DFT results

Within RPBE on rescaled r2SCAN geometries, S trapped at a vacancy of Ni in Ni2Al3 (P-3m1) (S coordinated by 7 Al) (remark: not checked against measurements; the lowest interstitial has a host atom off its site, which may take a high barrier to reach; in the undisturbed crystal it would dissolve less, bind to vacancies more strongly and perhaps move faster) is found to have a binding energy E_b between the vacancy and the S interstitial (zero-point vibrations omitted, positive if binding is favourable) of 1.23 eV and a trapping energy of interstitial sulfur at the vacancy (positive if trapping is favourable, including r2SCAN zero-point energy) of 1.23 eV.